Calculated properties

[r2SCAN meta-GGA] Ba2SrIrO6 in #12 (remark: doubtful: two programs disagree under PBEsol): energy of mixing ΔE_mix (reference states: Ba3IrO6 and Sr3IrO6, both in space group C2/m) = -64.97 meV atom⁻¹
[PET-MAD-S 1.6 (machine-learned potential)] RaZnPF in #129, (101)-oriented surface, 7.6 Å thin film: E_surf = 0.53 J/m²
[r2SCAN+D3(BJ)-ATM] Sr2Pt3Ga4Sn in #115, neutral vacant gallium site (site 1 of 3), simulation box of 30 atoms: DOS within ~0.4 eV of E_F = 0.413 states/eV per atom
[PET-MAD-S 1.6 (machine-learned potential)] Ca2C3 in #58: formation energy = -0.30 eV atom⁻¹
[DFT (PBEsol)] Ra2PbTeO6 in #225: lowest optical phonon frequency at Γ (imaginary shown as negative) = -81.66 cm⁻¹
[DFT-LDA] Ag2PbBr4 in #12, (110)-oriented surface, 12.7 Å thin film: theoretical lowest direct bandgap = 2.427 eV
[PET-OMAD-S (machine-learned potential)] BaAuIn2Ge in #107, (100)-oriented surface, 7.0 Å thin film: E_surf = 0.66 J/m²
[DFT (PBEsol)] AgGaSTe in Cc, (010) surface, 4.2 Å film: E_surf = 0.28 J/m²